Simulation summary

GGA-PBEsol predicts that L11 CuPt (+0.8% biaxial strain in the (10-10) plane) has a V/N of 13.5 Å^3/atom. MS2 predicts that HgAsSb (No. 156) has a V/N of 24.4 Å^3/atom.